Computed values

When Cr$_{2}$LuO$_{8}$Y (space group Pmma, No. 51) ((2,2) superlattice) is calculated with hybrid DFT (HSE06), the maximum site-projected spin moment is 1.005 μB.
We ran DFT (r2SCAN) on CaPb$_{2}$Se$_{3}$ (space group Immm, No. 71) and found that its mean atomic volume is 28.6 Å^3/atom.
We ran DFT (r2SCAN) on Bi$_{2}$O$_{3}$ (space group P$\bar{3}$m1, No. 164) and found that its calculated energy band gap is 1.48 eV. In experiments on Bi2O3 (α), the band gap is 2.85 eV (indirect).
When CoFeRu$_{4}$Sc$_{6}$ (space group Pmmm, No. 47) ((1,1) superlattice) is calculated with PET-OMat-S (machine-learned potential), the bulk modulus is 111 GPa.
We ran DFT (r2SCAN) on Pd$_{5}$Ru (space group Cmmm, No. 65) and found that its D$_{calc}$ is 11.91 g/cm3, its mean distance to the closest neighbouring atom is 2.718 angstrom, its lattice constant a is 3.896 angstrom, its unit cell dimension b is 11.70 angstrom, its unit cell dimension c is 3.871 angstrom and its Pd–neighbour distance averaged over the 12 closest atoms is 2.754 angstrom.
When MgZn3Hg2TeSSe4 (space group Cm) (1 + 1 superlattice) is calculated with hybrid DFT (HSE06), the S–neighbour distance averaged over the 4 closest atoms is 2.481 angstrom and the Te–neighbour distance averaged over the 4 closest atoms is 2.709 angstrom.
We ran HSE06+D3 on SnSeS (space group P3m1) (2 + 2 superlattice) and found that its direction-averaged hole mass m$_{h}$ (harmonic mean) is 1.337 mₑ.
When NbTa (space group R$\bar{3}$m, No. 166) is calculated with DFT (PBEsol), the near-Fermi-level density of states (DOS, window half-width ≈ 0.4 eV) is 0.917 states/eV per atom.
When AgHf$_{2}$MgPd$_{2}$Zr$_{2}$ (space group P4mm, No. 99) ((3,3) superlattice) is calculated with PET-MAD-S 1.6 (machine-learned potential), the mean atomic volume is 19.6 Å^3/atom.
When a nanosheet of GeNi$_{3}$Te$_{2}$ (bilayer, 180° twist, Te on top of Te) is calculated with r2SCAN+rVV10, the WF is 4.39 eV.
We ran DFT (LDA) on HfPdSi (space group Pnma, No. 62) (remark: doubtful: it includes the strain energy of another functional's geometry) and found that its formation energy is -1.04 eV/atom.
We ran DFT (LDA) on AlN$_{2}$Sc (space group Pmc2$_{1}$, No. 26) and found that its m$_{e}$* is 0.64 mₑ.
When Co$_{2}$LaSi$_{2}$Zr (space group P$\bar{3}$m1, No. 164) is calculated with v2-sregTM, the near-Fermi-level density of states (DOS, window half-width ≈ 0.4 eV) is 0.809 states/eV per atom.
We ran DFT (r2SCAN) on AuGaHf (space group F$\bar{4}$3m, No. 216) (remark: doubtful) and found that its D$_{calc}$ is 12.33 g/cm3.
When BiNi$_{4}$Sb$_{2}$Sn (space group Pmm2, No. 25) ((2,2) superlattice) is calculated with DFT (PBEsol), the mean atomic volume is 16.7 Å^3/atom.
We ran BLYP on BiInTe$_{2}$ (space group R$\bar{3}$m, No. 166) and found that its Hill shear modulus is 14.46 GPa, its isotropic Young's modulus in the Voigt–Reuss–Hill (VRH) scheme is 35.23 GPa, its C$_{11}$ is 47.93 GPa, its C$_{12}$ is 10.85 GPa, its C$_{13}$ is 12.12 GPa and its C$_{33}$ is 27.31 GPa.
We ran HISS on a nanosheet of GaNi$_{3}$Te$_{2}$ (parallel-stacked bilayer, Te on top of Te) and found that its near-Fermi-level density of states (DOS, window half-width ≈ 0.2 eV) is 0.374 states/eV per atom.
We ran hybrid DFT (HSE06) on AuPt$_{3}$ (space group Pm$\bar{3}$m, No. 221) and found that its calculated energy band gap is 0.00 eV.
We ran DFT (r2SCAN) on LaYPt4Ga4 (space group P4mm) (1 + 1 superlattice) and found that its D$_{calc}$ is 11.35 g/cm3, its mean distance to the closest neighbouring atom is 2.639 angstrom, its lattice constant a is 4.202 angstrom, its unit cell dimension c is 10.66 angstrom, its La–neighbour distance averaged over the 16 closest atoms is 3.331 angstrom and its Y–neighbour distance averaged over the 16 closest atoms is 3.283 angstrom.
We ran r2SCAN+D3(BJ) on S$_{2}$Se$_{2}$SnZr (space group Cm, No. 8) and found that its Se–neighbour distance averaged over the 3 closest atoms is 2.705 angstrom.
When GeSSe (space group Pmmn, No. 59) ((4,4) superlattice) is calculated with HSE06+D3(BJ), the strong optical absorption onset E$_{onset}$ at 10 μm⁻¹ is 3.679 eV, the reflectance (589 nm) is 21.32 %, the n(589 nm) is 2.713, the optical constant k at λ = 589 nm is 0.075, the n(193 nm) is 2.380 and the optical constant k at λ = 193 nm is 2.056.
When Sc$_{2}$Te$_{3}$ (space group I4$_{1}$md, No. 109) is calculated with hybrid DFT (HSE06), the D$_{calc}$ is 3.629 g/cm3, the mean distance to the closest neighbouring atom is 2.766 angstrom, the lattice constant a is 8.197 angstrom, the unit cell dimension c is 12.88 angstrom and the Sc–neighbour distance averaged over the 4 closest atoms is 2.802 angstrom. Measurements on Sc2Te3 (phase not stated) find a density of 5.29 g/cm³.
We ran DFT (PBEsol) on Ru$_{2}$VZn (space group Fm$\bar{3}$m, No. 225) and found that its mean atomic volume is 13.1 Å^3/atom.
We ran MACE-MPA-0 (machine-learned potential) on Al$_{3}$CuPt$_{2}$Rh$_{2}$ (space group Pmmm, No. 47) ((1,1) superlattice) and found that its Hill shear modulus is 64.75 GPa, its isotropic Young's modulus in the Voigt–Reuss–Hill (VRH) scheme is 174.6 GPa, its highest Γ-point phonon frequency of the simulation cell is 296.6 cm⁻¹, its ν$_{H}$ is 0.348, its longitudinal sound velocity v$_{l}$ (polycrystalline) is 5.014 km/s and its transverse acoustic velocity v$_{T}$ in polycrystalline form is 2.421 km/s.
When Pt3Rh3Mg4In2 (space group P4/mmm) (1 + 1 superlattice) is calculated with rMS-RPBEl, the calculated energy band gap is 0.00 eV.
We ran DFT (r2SCAN) on rutile NbO$_{2}$ and found that its calculated energy band gap is 0.00 eV. Experimentally, NbO2 (I41/a) has a band gap of 0.88 eV.
We ran DFT (PBEsol) on FeRhTi$_{2}$ (space group Fm$\bar{3}$m, No. 225) and found that its formation energy is -0.58 eV/atom.
We ran hybrid DFT (HSE06) on Ag$_{2}$CuIn$_{4}$Ni (space group P$\bar{6}$m2, No. 187) ((2,2) superlattice) and found that its calculated energy band gap is 0.00 eV.
When GeO$_{4}$Sn (space group Cmmm, No. 65) ((1,1) superlattice) is calculated with MS2, the calculated energy band gap is 1.53 eV.
We ran HISS on HfNb$_{4}$Ti (space group Amm2, No. 38) ((1,1) superlattice) and found that its calculated energy band gap is 0.00 eV.
When LiLa2AuO2TeS (space group Pmm2) (1 + 1 superlattice) is calculated with DFT (r2SCAN), the formation energy is -2.38 eV/atom.
When HfN$_{4}$Sc$_{2}$Zr (space group P4/mmm, No. 123) ((1,1) superlattice) is calculated with DFT (r2SCAN), the near-Fermi-level density of states (DOS, window half-width ≈ 0.4 eV) is 0.213 states/eV per atom.